Calculations on HgZn5S5Se (space group P3m1) (-1.6% uniaxial strain along [0001]) with AM05 yield a median energy of the optical transitions of 5.604 eV. Calculations on Al2GaIn3As6 (space group Cm) (+2.4% equibiaxial strain in (001), other strain components zero) with DFT (PBEsol) yield a median energy of the optical transitions of 2.928 eV, an energy relative to the unstrained cell of 12.25 meV/atom and a mean in-plane stress, positive in tension of 3.192 GPa. Calculations on NaSO4 (space group P-1) with DFT (r2SCAN) yield a median energy of the optical transitions of 12.25 eV. Calculations on WMgCd2O6 (space group P21/c) with TPSS yield a median energy of the optical transitions of 5.292 eV. Calculations on HfO3 (space group Cmcm) (+0.5% biaxial strain in the (010) plane) with rev-vdW-DF2 yield a median energy of the optical transitions of 9.078 eV, an energy relative to the unstrained cell of 0.473 meV/atom and a mean in-plane stress, positive in tension of 1.621 GPa. Calculations on ZnCd2Mg2Se5 (space group Imm2) (cell parameters taken from Mg2Cd2ZnS5) with DFT (PBEsol) yield a median energy of the optical transitions of 5.774 eV. Calculations on AgLi2F3 (space group P-3m1) (P = 6 GPa) with DFT (PBEsol) yield a median energy of the optical transitions of 7.993 eV. Calculations on alpha-TeO2 (space group P41212) with DFT (PBEsol) yield a median energy of the optical transitions of 5.529 eV. Calculations on AlGaNP (space group Pmn21) with r2SCAN+D3(BJ) yield a median energy of the optical transitions of 5.564 eV. Calculations on MgHg2S3 (space group Cm) (Cm order) with TASK yield a median energy of the optical transitions of 5.764 eV. Calculations on Xe (space group Fm-3m) with DFT (LDA) yield a median energy of the optical transitions of 9.878 eV. Calculations on TiBi2CaO6 (space group R3) with DFT (PBEsol) yield a median energy of the optical transitions of 5.578 eV. Calculations on AgBaPO4 (space group P-421m) with hybrid DFT (HSE06) yield a median energy of the optical transitions of 12.64 eV and an energy relative to the I-4 order of 62.93 meV/atom. Calculations on 4H-SnS2 (space group P63mc) (+2% uniaxial strain along [11-20], other dimensions held) with DFT (r2SCAN) yield a median energy of the optical transitions of 5.892 eV. Calculations on GaIn2AlN4 (space group I-4) with DFT (r2SCAN) yield a median energy of the optical transitions of 6.780 eV. With rev-vdW-DF2, we obtain for S (space group P-1) (at 1 GPa) a median energy of the optical transitions of 5.071 eV. With DFT (PBEsol), we obtain for Bi2SeO6 (space group Cmce) (cell parameters taken from Bi2TeO6) a median energy of the optical transitions of 4.885 eV. With B1WC, we obtain for trilithium nitride (space group Cmcm) a median energy of the optical transitions of 6.300 eV. Calculations on GaPbInF6 (space group P312) (cell parameters taken from InCdGaF6) with DFT (r2SCAN) yield a median energy of the optical transitions of 7.209 eV. Calculations on Cu2ZnSiSe4 (space group Pmn21) with DFT (PBEsol) yield a median energy of the optical transitions of 4.194 eV. Calculations on SnZrSi2O8 (space group I-4) with DFT (r2SCAN) yield a median energy of the optical transitions of 10.30 eV. Calculations on HfZr2S3Se3 (space group R3) with EV93 yield a median energy of the optical transitions of 3.512 eV. With DFT (PBEsol), we obtain for Cs6OTe2 (space group P-3m1) (P = 0.5 GPa) a median energy of the optical transitions of 4.809 eV. With DFT (PBEsol), we obtain for zinc telluride (space group P42/mnm) a median energy of the optical transitions of 4.212 eV.